formula & space group & method & result \\
\hline
C6Cs2FeKN6 & #14 & r2SCAN & C 2p orbital occupancy per atom 2.5; VBM-referenced center of mass of the occupied C 2p partial DOS -3.38 eV; N 2p orbital occupancy per atom 3.7; VBM-referenced center of mass of the occupied N 2p partial DOS -2.71 eV \\
H2Na2S & #139 & r2SCAN & m_n* parallel to the (001) plane 0.60 m0; electron effective mass along [001] 0.30 m0 \\
BiScSe3 & #160 & r2SCAN+rVV10 & m_n* parallel to the (001) plane 0.78 m0; electron effective mass along [001] 0.96 m0 \\
V6FePt & Pm-3 & r2SCAN & closest V–V contact distance 2.31 Å; closest V–Fe contact distance 2.63 Å; closest V–Pt contact distance 2.65 Å \\
SrGaGeH & P3m1 & r2SCAN & incompressibility K 50.3 GPa \\
Cl6LiNa2Pu & #146 & r2SCAN+U & net magnetization 0.50 μB/atom \\
C2GaNb4Sn & #187 & r2SCAN & principal EFG component V_zz at the Ga site -13.7 ×10²¹ V/m²; gallium electric field gradient (EFG) asymmetry parameter 0.00; magnitude of the Ga quadrupole coupling constant 56.4 MHz; maximum gallium nuclear quadrupole resonance (NQR) frequency 28.2 MHz; principal EFG component V_zz at the Sn site -25.4 ×10²¹ V/m²; tin electric field gradient (EFG) asymmetry parameter 0.00 \\
Ga8La2Pd & #123 & r2SCAN & Ga 4s orbital occupancy per atom 1.2; gallium 4s band centre (filled states only, Fermi level at zero) -5.97 eV; Ga 4p orbital occupancy per atom 1.8; gallium 4p band centre (filled states only, Fermi level at zero) -3.13 eV \\
AlCa2Cu3Zn4 & #115 & r2SCAN & CIE L* 92; a* -2; b* coordinate in CIELAB colour space 8; chroma (C*_ab) 8 \\
YZrIr & Pnma & r2SCAN & wavelength of the dip in reflectivity 490 nm; reflectance at the dip 39 % \\
Ca3Ga2Pd2 & #57 & r2SCAN & Drude plasma energy ħΩ_p 2.22 eV; root-mean-square Fermi velocity 3.25 ×10⁵ m/s; electrical resistivity times electron MFP 35.7 ×10⁻¹⁶ Ω m²; minimum plasma frequency 1.45 eV; ω_p,max 2.92 eV; product of resistivity and electron mean free path along the most favourable axis 23.1 ×10⁻¹⁶ Ω m² \\
CuNi2W & #123 & r2SCAN & energy width ΔE of the hyperbolic window 0.00 eV; average imaginary part of the interband relative permittivity (800–2500 nm) 52 \\